First-principles data

## β-Si3N4(0001) with 6.0 NH2 and 6.0 NH per nm², band of the antisymmetric C-H stretch of CH3 bonded to C (2 modes per cell) at the reacting site after the step N-H* + Si(nPr)(OMe)3 → N-Si(nPr)(OMe)2* + MeOH, 1.5 nm² cell
DFT-PBEsol results
remark: not checked against measurements; the product may have lower forms; rough, from few k-points
in-plane IR intensity per cell (x + y): 52 km/mol

## otherwise uncovered GaP(110), reaction SiH3* → SiH2* + H* (decomposition of an adsorbed fragment; the group's H moves to a surface Ga atom that is two bonds from its site, and its Si atom bonds to a surface P atom that is three or more bonds from its site) at two bonded surface atoms (Ga-SiH3 and P-H), calculated in a cell of 1.25 square nanometers
r2SCAN+rVV10 results
remark: charges from the smooth valence density
Bader charge on the reacting Ga atom in the transition state: 0.87 e
Bader charge on the reacting P atom in the transition state: -0.82 e
Bader charge on the reacting Si atom in the transition state: 1.57 e
Bader charge on the reacting H atom in the transition state: -0.46 e

## clean Al(111), C atom (in C6H7; bonded to 3 H and C) of reacted Pt(MeCp)Me3 (split into C3H9Pt (on Al) and C6H7 (on Al)), surface coverage 0.91 nm⁻²
r2SCAN on r2SCAN+rVV10 geometries results
remark: other products may be lower; the hole is probably overscreened in this small cell; a charge-transfer final state, so the main line may lie higher
Bader charge on core-ionised C, counting the hole's positive charge: -1.12 e
Bader electrons gained by the adsorbate upon core-hole creation (overestimates the charge transfer): 0.50

## bare buckled-dimer Si(100)-p(2×2) surface, band of the N-C stretch of CH2 bonded to C and N (mixed with the C-C stretch of CH3 bonded to C; the lower in wavenumber of 2 such; 2 modes per cell) at the reacting site after the step Hf(NEtMe)4 → Hf(NEtMe)3* + NEtMe*, cell covering 1.2 square nanometres
DFT-PBEsol results
remark: not checked against measurements; the product may have lower forms; rough, from few k-points
in-plane IR intensity per cell (x + y): 99 km/mol

## ferroelectric orthorhombic HfO2, In dopant on a Hf site (InHf), charge +1, spin 1, about C1 symmetry, nucleus: Hf with 7 O at 2.04 to 2.21 Å, 2.18 Å from the atom with the most spin
hybrid DFT (HSE06) results
remark: a lower, rearranged state exists; the electron may be partly the host's own
N↑ − N↓ in the atom's Voronoi cell: -0.016 electrons
s contribution to the site's PAW-sphere spin magnetisation: -0.001 electrons
spin-up minus spin-down p occupation in the atom's PAW sphere: -0.001 electrons
integrated d spin density inside the atomic PAW sphere: -0.016 electrons

## IrF3 adsorbed on Ir(100)
rev-vdW-DF2 results
remark: this method missed its lab check on binding energies
harmonic ΔG_ads at 200 °C, 10 Pa: -3.09 eV
harmonic ΔG_ads at 300 °C, 10 Pa: -2.80 eV
harmonic ΔG_ads at 400 °C, 10 Pa: -2.52 eV

## water attack on the SiN_x model cluster Si(NH2)2(OH)-NHSiH3 in the aqueous phase with rupture of the Si–N bond, A-type (associative) path, +1 explicit H2O, neat water
ωB97M-V/SMD//B3LYP-D4 results
remark: this method missed its lab check; ωB97M-V's Si-N barriers are far below those from measured etch rates
ΔE‡_elec(gas) contribution to ΔG‡ (25 °C): 78.1 kJ mol⁻¹
solvation contribution to the Gibbs free energy of activation (implicit solvent, 25 °C): -56.7 kJ mol⁻¹
ZPE correction to the activation free energy at 25 °C: 9.3 kJ mol⁻¹
thermal enthalpy correction to ΔG‡ (excluding ZPE) at 25 °C: -6.9 kJ mol⁻¹
-TΔS term in the Gibbs free energy barrier at 25 °C: 50.3 kJ mol⁻¹

## Cu2O(111) (clean surface), C atom (bonded to O and Mo, and to O and 2 Cu of the surface) of intact adsorbed Mo(CO)6, surface coverage 0.81 nm⁻²
r2SCAN on r2SCAN+rVV10 geometries results
remark: another termination may be more stable; the surface is metastable, as it has a lower form; partly dissociated, with a bond stretched by over 18%; includes a rearrangement of the slab; a bond of the surface opens; less sure, as electrons probably drifted into a level that the hole pulls down
Bader charge on core-ionised C, counting the hole's positive charge: 0.27 e
Bader electrons gained by the adsorbate upon core-hole creation (overestimates the charge transfer): 1.08

## isolated S adatom on Rh(111)
RPBE results
remark: the same calculation in r2SCAN+rVV10 missed its lab check on barriers
lowest-barrier direction's hop activation energy: 0.472 eV

## low-density amorphous InGaZnO4 (5.53 g/cm³), O atom (of a hydroxyl; neighbours Zn at 2.05 Å (which has 5 O), In at 2.22 Å (6 O), In at 2.25 Å (6 O); H at 0.967 Å; 0.97 Å from the defect) at interstitial H (charge +1; as a hydroxyl; nearest metals Zn at 2.6 Å, In at 2.7 Å, In at 2.8 Å, Ga at 3.2 Å and Ga at 3.2 Å)
LAK with a full core hole on r2SCAN geometries results
remark: such values missed their lab check; a learned potential made the glass; includes a lasting rearrangement of the glass
O K-edge XANES onset shift (same atom, with defect minus without): 1.77 eV
O K-edge XAS centroid shift vs. the same atom in the defect-free structure: 0.77 eV

## wurtzite GaN, Fe–P defect pair (FeGa–PN), charge +1, spin 2, about C3v symmetry, nucleus: Ga with 4 N at 1.96 Å, 5.58 Å from the atom with the most spin
r2SCAN on HSE06 geometries results
remark: may be spin-contaminated; the isotropic part lacks core polarization; in a test radical the isotropic part was over 25% off the all-electron value
isotropic hf interaction constant a of ⁶⁹Ga: -1.60 MHz
Ga-69 dipolar hyperfine constant A_dip (A∥ = A_iso + 2A_dip): 0.08 MHz

## zinc-blende CdTe [#216], P dopant on a Te site (PTe), charge -1, atom: Cd with 1 P at 2.51 Å and 3 Te at 2.90 Å, 2.5 Å from the defect
PBEsol ΔSCF on r2SCAN geometries results
remark: such values missed their lab check, which had only other elements
Cd 3d XPS chemical shift relative to the defect-free host: -0.50 eV

## Nb/GaSe monolayer with one upper-face Se monovacancy (one Nb atom, no substrate)
rev-vdW-DF2 on r2SCAN+rVV10 geometries results
remark: not checked against measurements; a trap on the path costs more to leave; from below, a trap on the path costs more to leave; assumes that the spin changes freely; leaving the opening costs more; this method shows no barrier at that structure
permeation barrier through the sheet from the lower side, relative to the adsorption site where the atom lands: -0.15 eV

## quartz (O2Si) [#154], C–Hf defect pair (CSi–HfSi), charge +1, spin 1/2, about C1 symmetry, nucleus: Hf with 4 O at 1.89 to 2.04 Å, part of the defect, 2.94 Å from the atom with the most spin
r2SCAN on HSE06 geometries results
N↑ − N↓ in the atom's Voronoi cell: -0.002 electrons

## CH3C(CH)CH2* → CH3C(CH)CH* + H* on θ-CuAl2(101) (Al/Cu-terminated)
optB88-vdW//rev-vdW-DF2 results
remark: not checked against measurements; the surface itself rearranges
reaction energy with each species adsorbed separately: 0.30 eV

## W(001)/o-Hf0.5Zr0.5O2/W(001) capacitor with an excess of 6.0 O/nm², O atom (bonded to 1 Si at 1.65 Å, 2 Hf at 2.35 to 2.54 Å and 1 Zr at 2.40 Å; bonded to the added Si; 4.1 Å into the orthorhombic Hf0.5Zr0.5O2 from the electrode's outer plane that the polarization points towards) at Si on Zr's site (3.5 Å into the orthorhombic Hf0.5Zr0.5O2 from the electrode's outer plane that the polarization points towards) in a stack
LAK ΔSCF on r2SCAN geometries results
remark: atoms' shifts narrowly missed their lab check; one small model of the interface; the stack has a lower, rebuilt form; atoms move off their sites
O 1s core-level shift relative to the same atom in the defect-free structure: 1.61 eV